## regular As-As bond with an added N atom near the Al2O3/As-terminated In0.5Ga0.5As(001) interface, at a depth of 1.2 Å in In0.5Ga0.5As, measured from interface 1 between its upper As-terminated (001) face and Al2O3
HISS results
remark: one site in one model; not checked against measurements
binding energy (positive if bound) relative to a free N atom (Fermi level at the CBM of In0.5Ga0.5As): 3.75 eV

## O vacancy with one extra N atom near the interface between (001)-oriented bixbyite In2O3 and an amorphous Al2O3 overlayer, distance to interface 1: 7.3 Å, bixbyite In2O3 side
r2SCAN meta-GGA results
remark: one site in one model; a lower electronic state wasn't relaxed; the defect moves or rebonds away from this site; an unsure charge correction; not checked against measurements
binding energy (positive if bound) relative to a free N atom (Fermi level at the VBM of bixbyite In2O3): 2.96 eV

## an O vacancy with added N near the interface of amorphous Al2O3 on monolayer MoS2, 1.5 Å into the amorphous Al2O3 from interface 1
HSE06+D3(BJ) results
remark: one site in one model; includes a wider rearrangement of the stack; a lower structure may be missing; not checked against measurements
binding energy (positive if bound) relative to a free N atom (Fermi level at the CBM of monolayer MoS2): 4.66 eV

## O vacancy–N complex in the interface region of SiO2 on Si(001), model no. 3, at a depth of 0.4 Å in amorphous SiO2 from interface 1
HISS results
remark: one site in one model; the defect moves or rebonds away from this site; its rebonding leaves an atom further out short of a bond; not checked against measurements
binding energy (positive if bound) relative to a free N atom (charge 0 before and after): 6.24 eV
binding energy (positive if bound) relative to a free N atom (Fermi level at the CBM of Si): 6.24 eV